Mg7ZnO8 [P2/m], +3% biaxial strain in the (010) plane by MACE-MPA-0+D3(BJ) (machine-learned potential) => strain energy per atom 18.30 meV/atom, direction-averaged in-plane stress σ$_{ip}$ (positive for tension) 9.969 GPa
PbSnSTe [#160], (11$\bar{2}$0)-plane biaxial strain: -1.2% by revPBE => strain energy per atom 1.684 meV/atom, direction-averaged in-plane stress σ$_{ip}$ (positive for tension) -0.718 GPa
Ga$_5$AlP$_4$As$_2$ [#156], uniaxial strain ε = -1.6% along [11$\bar{2}$0] by DFT-PBEsol => strain energy per atom 2.045 meV/atom, uniaxial normal stress (compression negative) -1.897 GPa
La$_2$OSe$_2$ [#14], (001)-plane biaxial strain: -0.8% by PET-MAD-S 1.6 (machine-learned potential) => strain energy per atom 1.078 meV/atom, direction-averaged in-plane stress σ$_{ip}$ (positive for tension) -0.909 GPa
SnGeSi$_{12}$ [#160], biaxially strained by +1.5% in the (0001) plane, cell otherwise fixed by GFN1-xTB (tight binding) => strain energy per atom 5.587 meV/atom, direction-averaged in-plane stress σ$_{ip}$ (positive for tension) 2.538 GPa
Zr$_4$V$_4$W$_3$Re [#12], +2% strain along [100], no Poisson relaxation by DFT-PBE => strain energy per atom 5.206 meV/atom, uniaxial normal stress (compression negative) 4.857 GPa
ordered AlP$_{0.5}$As$_{0.5}$ [#160], biaxially strained by +2.4% in the (0001) plane, cell otherwise fixed by DFT (LDA) => strain energy per atom 14.69 meV/atom, direction-averaged in-plane stress σ$_{ip}$ (positive for tension) 4.407 GPa
YScTa$_2$O$_8$ [#3], uniaxial strain ε = -0.8% along [010] by MACE-MPA-0 (machine-learned potential) => strain energy per atom 0.291 meV/atom, uniaxial normal stress (compression negative) -0.920 GPa
MnFe2Co [P2/m], -2% biaxial strain in the (001) plane by PET-OMat-S (machine-learned potential) => strain energy per atom 8.275 meV/atom, direction-averaged in-plane stress σ$_{ip}$ (positive for tension) -6.227 GPa
zinc germanium nitride (ZnGeN$_2$) [#160], biaxially strained by +1.6% in the (0001) plane, cell otherwise fixed by PW91 => strain energy per atom 6.760 meV/atom, direction-averaged in-plane stress σ$_{ip}$ (positive for tension) 5.369 GPa
hexagonal boron nitride, uniaxial strain ε = -2% along [11$\bar{2}$0] by rev-vdW-DF2 => strain energy per atom 9.706 meV/atom, uniaxial normal stress (compression negative) -17.47 GPa
ZrSnS2Se2, sheet, +2% uniaxial strain along a shortest lattice vector by PET-OMat-S (machine-learned potential) => strain energy per atom 2.804 meV/atom, in-plane uniaxial stress (+ tensile, − compressive) 1.067 N/m
tetragonal pentamolybdenum trisilicide [#140], (001)-plane biaxial strain: +0.5% by MACE-MPA-0 (machine-learned potential) => strain energy per atom 1.223 meV/atom, direction-averaged in-plane stress σ$_{ip}$ (positive for tension) 2.708 GPa
ordered Cd$_{0.375}$Hg$_{0.375}$Zn$_{0.25}$Se [#35], (001)-plane biaxial strain: +2.4% by DFT-r2SCAN => strain energy per atom 4.492 meV/atom, direction-averaged in-plane stress σ$_{ip}$ (positive for tension) 1.076 GPa
Be$_2$MgZn$_2$O$_5$ [#8], (001)-plane biaxial strain: -3% by CHGNet 0.3.0 (machine-learned potential) => strain energy per atom 8.326 meV/atom, direction-averaged in-plane stress σ$_{ip}$ (positive for tension) -4.688 GPa
In2V2O3S3 [C2], -0.8% biaxial strain in the (001) plane by CHGNet 0.3.0 (machine-learned potential) => strain energy per atom 0.578 meV/atom, direction-averaged in-plane stress σ$_{ip}$ (positive for tension) -0.671 GPa
ordered Si$_{0.25}$Ge$_{0.75}$ [#156], (0001)-plane biaxial strain: +1% by GFN1-xTB (tight binding) => strain energy per atom 2.251 meV/atom, direction-averaged in-plane stress σ$_{ip}$ (positive for tension) 1.494 GPa
cubic BaTiO3 [Pm-3m], +1.2% biaxial strain in the (001) plane by CHGNet 0.3.0 (machine-learned potential) => strain energy per atom 3.141 meV/atom, direction-averaged in-plane stress σ$_{ip}$ (positive for tension) 3.072 GPa
zinc tin antimonide (ZnSnSb$_2$) [#122], uniaxial strain ε = +1.6% along [001] by BLYP+D3 => strain energy per atom 1.191 meV/atom, uniaxial normal stress (compression negative) 0.733 GPa
copper(I) oxide (Cu$_2$O) [#224], uniaxial strain ε = +3% along [111] by DFT-PBEsol => strain energy per atom 0.219 meV/atom, uniaxial normal stress (compression negative) 0.136 GPa
SbIn$_2$Bi$_3$ [#187], (10$\bar{1}$0)-plane biaxial strain: +3% by DFT-PBE (remark: doubtful) => strain energy per atom 6.168 meV/atom
Mg$_2$Sn$_2$As$_3$ [#160], (10$\bar{1}$0)-plane biaxial strain: -3% by PET-OMAD-S (machine-learned potential) => strain energy per atom 9.885 meV/atom, direction-averaged in-plane stress σ$_{ip}$ (positive for tension) -2.403 GPa
nickel(II) orthosilicate spinel, (111)-plane biaxial strain: -2.4% by rigid-ion Morse (force field) => strain energy per atom 14.52 meV/atom, direction-averaged in-plane stress σ$_{ip}$ (positive for tension) -10.67 GPa
Cd4Hg2SSe5 [P3m1], +1% uniaxial strain along [0001], other dimensions held by PET-OMat-S (machine-learned potential) => strain energy per atom 0.686 meV/atom, uniaxial normal stress (compression negative) 0.732 GPa
Al4TeSe2S [P3m1], -0.8% uniaxial strain along [1-100] by SevenNet-l3i5+D3(BJ) (machine-learned potential) => strain energy per atom 0.301 meV/atom, uniaxial normal stress (compression negative) -0.473 GPa
ZrTi$_2$MoN$_4$ [#160], (10$\bar{1}$0)-plane biaxial strain: +2.4% by PET-MAD-S 1.6 (machine-learned potential) => strain energy per atom 13.72 meV/atom, direction-averaged in-plane stress σ$_{ip}$ (positive for tension) 8.784 GPa
MgZn3O4 [P3m1], -2.4% biaxial strain in the (11-20) plane by MACE-MPA-0 (machine-learned potential) => strain energy per atom 7.456 meV/atom, direction-averaged in-plane stress σ$_{ip}$ (positive for tension) -3.878 GPa
high cristobalite (silicon dioxide), (111)-plane biaxial strain: +1% by Tersoff (force field) => strain energy per atom 2.022 meV/atom, direction-averaged in-plane stress σ$_{ip}$ (positive for tension) 1.782 GPa
Sc2ZrAs2S2 [Pmmm], +1.5% biaxial strain in the (010) plane by SevenNet-l3i5 (machine-learned potential) => strain energy per atom 5.492 meV/atom, direction-averaged in-plane stress σ$_{ip}$ (positive for tension) 2.636 GPa
Na2MoO4 [Fd-3m], +0.5% uniaxial strain along [001] by PET-OMat-S (machine-learned potential) => strain energy per atom 0.077 meV/atom, uniaxial normal stress (compression negative) 0.355 GPa
β-tin(IV) nitride, uniaxial strain ε = -1.5% along [0001] by DFT-PBE => strain energy per atom 2.502 meV/atom, uniaxial normal stress (compression negative) -3.169 GPa
FeCrSi$_2$ [#4], uniaxial strain ε = +1.5% along [100] by SevenNet-l3i5 (machine-learned potential) => strain energy per atom 1.356 meV/atom, uniaxial normal stress (compression negative) 2.466 GPa